Computed values

When vacant O site in low-density amorphous InGaZnO4 (mass density 5.53 g/cm³) (realization no. 5 of the 168-atom cell) is calculated with DD-PBE0 + transition-state theory with r2SCAN prefactors (remark: a learned potential made the glass; not checked against measurements; corrected for the glass's own relaxation), the log D (base 10, D in cm²/s) for the +2 charge state at 100 °C is -21.6, the log D (base 10, D in cm²/s) for the +2 charge state at 200 °C is -17.3, the log D (base 10, D in cm²/s) for the +2 charge state at 300 °C is -14.6 and the log D (base 10, D in cm²/s) for the +2 charge state at 400 °C is -12.6.